Computed values

[DFT-PBE] BiSbS3, two-dimensional (2D) nanosheet, in-plane strain: +1.6%, biaxial: E_vac − E_VBM = 6.28 eV
[DFT-r2SCAN] Bi2Sb4Se3Te6, sheet, +1% biaxial strain in its plane: E_vac − E_VBM = 5.35 eV
[DFT-r2SCAN] TiPtSe2Te2, two-dimensional (2D) nanosheet, uniaxial strain of +4% parallel to the shortest primitive vector (remark: doubtful): E_vac − E_VBM = 4.67 eV
[DFT-r2SCAN] SnCdS2, two-dimensional (2D) nanosheet (remark: doubtful): E_vac − E_VBM = 6.05 eV
[WC] ZrNCl, two-dimensional (2D) nanosheet, in-plane strain: -2.4%, biaxial: E_vac − E_VBM = 6.14 eV
[DFT-PBEsol] WO2, two-dimensional (2D) nanosheet: E_vac − E_VBM = 6.39 eV
[SCAN] PbBi2Se4, two-dimensional (2D) nanosheet, uniaxial strain of +3% in the sheet plane, transverse to the shortest primitive vector, no Poisson relaxation: E_vac − E_VBM = 6.14 eV
[HSE06+D3(BJ)] GeSnS4, two-dimensional (2D) nanosheet: E_vac − E_VBM = 7.08 eV
[rVV10] NbOBrI, sheet, +3% biaxial strain in its plane: E_vac − E_VBM = 5.43 eV
[DFT-PBE] Hf2ZrTiS8, two-dimensional (2D) nanosheet: E_vac − E_VBM = 6.15 eV
[rVV10] HfS2, two-dimensional (2D) nanosheet: E_vac − E_VBM = 6.57 eV
[DFT-PBE] AgPb4O4Cl, two-dimensional (2D) nanosheet, in-plane strain: -0.5%, biaxial: E_vac − E_VBM = 5.68 eV
[DFT-PBE] W3S4Se2, sheet, +3% uniaxial strain along a shortest lattice vector (remark: doubtful): E_vac − E_VBM = 5.14 eV
[DFT (LDA)] KI, two-dimensional (2D) nanosheet, cell parameters taken from TlI: E_vac − E_VBM = 5.97 eV
[RPBE] CrCl3, two-dimensional (2D) nanosheet: E_vac − E_VBM = 6.67 eV
[LAK] InGaS2, two-dimensional (2D) nanosheet (remark: doubtful): E_vac − E_VBM = 6.60 eV